Co2Zn3Ga7 [C2/c, no. 15]; r²SCAN; distance between the nearest cobalt and gallium atoms: 2.36 angstrom; distance between the nearest cobalt and zinc atoms: 2.44 angstrom
TlBa2NbO6 [I4/m]; r²SCAN; distance between the nearest niobium and oxygen atoms: 1.99 angstrom; distance between the nearest thallium and oxygen atoms: 2.24 angstrom; distance between the nearest barium and oxygen atoms: 2.81 angstrom
Ba2NpTaO6 [C2/m, no. 12]; r²SCAN; distance between the nearest tantalum and oxygen atoms: 2.00 angstrom; distance between the nearest neptunium and oxygen atoms: 2.33 angstrom; distance between the nearest barium and oxygen atoms: 2.75 angstrom
Cr3Ta8O24 [Imm2, no. 44]; r2SCAN+U; distance between the nearest tantalum and oxygen atoms: 1.81 angstrom; distance between the nearest chromium and oxygen atoms: 1.86 angstrom
Nb4ZnC2S [P-6m2]; r²SCAN; distance between the nearest niobium and carbon atoms: 2.17 angstrom; distance between the nearest niobium and sulfur atoms: 2.57 angstrom; distance between the nearest niobium and zinc atoms: 2.86 angstrom
SrPt3 [R-3m]; r²SCAN; dNN(Pt–Pt): 2.68 angstrom; distance between the nearest strontium and platinum atoms: 3.15 angstrom
Tl3CeAc2Se6 [C2/m, no. 12]; r2SCAN+rVV10; distance between the nearest cerium and selenium atoms: 3.00 angstrom; distance between the nearest actinium and selenium atoms: 3.10 angstrom; distance between the nearest thallium and selenium atoms: 3.32 angstrom
magnesium metagermanate [Pmma, no. 51]; r²SCAN; distance between the nearest germanium and oxygen atoms: 1.72 angstrom; distance between the nearest magnesium and oxygen atoms: 1.98 angstrom
SrZnSbH [P4/nmm, no. 129]; r²SCAN; distance between the nearest strontium and hydrogen atoms: 2.51 angstrom; distance between the nearest zinc and antimony atoms: 2.74 angstrom
C5H6AgN3O3 [P1]; r2SCAN+rVV10; distance between the nearest nitrogen and hydrogen atoms: 1.01 angstrom; distance between the nearest carbon and hydrogen atoms: 1.08 angstrom; distance between the nearest oxygen and nitrogen atoms: 1.24 angstrom; distance between the nearest carbon and nitrogen atoms: 1.34 angstrom; dNN(C–C): 1.38 angstrom; distance between the nearest silver and nitrogen atoms: 2.18 angstrom
TiRhPdAl [I-4m2]; r²SCAN; distance between the nearest rhodium and aluminum atoms: 2.68 angstrom; distance between the nearest titanium and palladium atoms: 2.68 angstrom; distance between the nearest titanium and rhodium atoms: 2.68 angstrom
Sc2Ga3 [Fdd2, no. 43]; r²SCAN; dNN(Ga–Ga): 2.60 angstrom; distance between the nearest scandium and gallium atoms: 2.84 angstrom
Hg2SiSe4 [I-4, no. 82]; r2SCAN+rVV10; distance between the nearest silicon and selenium atoms: 2.29 angstrom; distance between the nearest mercury and selenium atoms: 2.67 angstrom
La6Zn23 [Fm-3m, no. 225]; r²SCAN; dNN(Zn–Zn): 2.66 angstrom; distance between the nearest lanthanum and zinc atoms: 3.10 angstrom
LaPtCu2Ga2 [Cmmm]; r²SCAN; distance between the nearest copper and gallium atoms: 2.49 angstrom; distance between the nearest platinum and gallium atoms: 2.62 angstrom; distance between the nearest lanthanum and gallium atoms: 3.16 angstrom
AgIn5Te4Se4 [P-42m]; r2SCAN+rVV10; distance between the nearest indium and selenium atoms: 2.61 angstrom; distance between the nearest indium and tellurium atoms: 2.75 angstrom; distance between the nearest silver and tellurium atoms: 2.77 angstrom
RaLaMgRuO6 [I-4]; r²SCAN; distance between the nearest ruthenium and oxygen atoms: 1.97 angstrom; distance between the nearest magnesium and oxygen atoms: 2.09 angstrom; distance between the nearest lanthanum and oxygen atoms: 2.52 angstrom; distance between the nearest radium and oxygen atoms: 2.75 angstrom
CsScP2Se4S3 [C2]; r2SCAN+rVV10; distance between the nearest phosphorus and sulfur atoms: 2.02 angstrom; distance between the nearest phosphorus and selenium atoms: 2.18 angstrom; distance between the nearest scandium and sulfur atoms: 2.60 angstrom; distance between the nearest cesium and sulfur atoms: 3.58 angstrom
RbLiCuBr4 [P-1]; r2SCAN+U+rVV10; distance between the nearest copper and bromine atoms: 2.37 angstrom; distance between the nearest lithium and bromine atoms: 2.56 angstrom; distance between the nearest rubidium and bromine atoms: 3.49 angstrom
BaSn2Te3 [C2/c, no. 15]; r2SCAN+rVV10; distance between the nearest tin and tellurium atoms: 3.02 angstrom; distance between the nearest barium and tellurium atoms: 3.35 angstrom
Ba2Ni2ClF7 [P21/m, no. 11]; r2SCAN+U; distance between the nearest nickel and fluorine atoms: 1.97 angstrom; distance between the nearest nickel and chlorine atoms: 2.49 angstrom; distance between the nearest barium and fluorine atoms: 2.63 angstrom
Zr2Cu [C2/m, no. 12]; r²SCAN; dNN(Cu–Cu): 2.50 angstrom; distance between the nearest zirconium and copper atoms: 2.69 angstrom
Zr3Co4Ge2Si2 [Immm]; r²SCAN; distance between the nearest cobalt and silicon atoms: 2.35 angstrom; distance between the nearest cobalt and germanium atoms: 2.41 angstrom; distance between the nearest zirconium and germanium atoms: 2.72 angstrom; distance between the nearest zirconium and silicon atoms: 2.76 angstrom
Sr2GeI6 [R-3m, no. 166]; r2SCAN+rVV10; distance between the nearest germanium and iodine atoms: 3.08 angstrom; distance between the nearest strontium and iodine atoms: 3.25 angstrom
RbAc2PaS6 [R3, no. 146]; r2SCAN+rVV10; distance between the nearest protactinium and sulfur atoms: 2.65 angstrom; distance between the nearest actinium and sulfur atoms: 2.91 angstrom; distance between the nearest rubidium and sulfur atoms: 3.16 angstrom
BaPd(IO3)4 [P1, no. 1]; r²SCAN; distance between the nearest iodine and oxygen atoms: 1.80 angstrom; distance between the nearest palladium and oxygen atoms: 2.00 angstrom; distance between the nearest barium and oxygen atoms: 2.74 angstrom
Tl2In3Br8 [C2/m, no. 12]; r2SCAN+rVV10; distance between the nearest indium and bromine atoms: 2.64 angstrom; distance between the nearest thallium and bromine atoms: 3.24 angstrom
BaEuZnTe3 [Cmcm, no. 63]; r2SCAN+rVV10; distance between the nearest zinc and tellurium atoms: 2.65 angstrom; distance between the nearest europium and tellurium atoms: 3.18 angstrom; distance between the nearest barium and tellurium atoms: 3.50 angstrom
dicalcium silicide [P63/mmc, no. 194]; r²SCAN; distance between the nearest calcium and silicon atoms: 2.93 angstrom; dNN(Ca–Ca): 3.41 angstrom
MnRhVO6 [P-31c, no. 163]; r2SCAN+U; distance between the nearest vanadium and oxygen atoms: 1.88 angstrom; distance between the nearest manganese and oxygen atoms: 1.90 angstrom; distance between the nearest rhodium and oxygen atoms: 2.00 angstrom
K4NpO5 [P-1]; r²SCAN; distance between the nearest neptunium and oxygen atoms: 2.01 angstrom; distance between the nearest potassium and oxygen atoms: 2.61 angstrom
K3Pu2ZrSe6 [C2/m]; r2SCAN+rVV10; distance between the nearest zirconium and selenium atoms: 2.75 angstrom; distance between the nearest plutonium and selenium atoms: 2.93 angstrom; distance between the nearest potassium and selenium atoms: 3.22 angstrom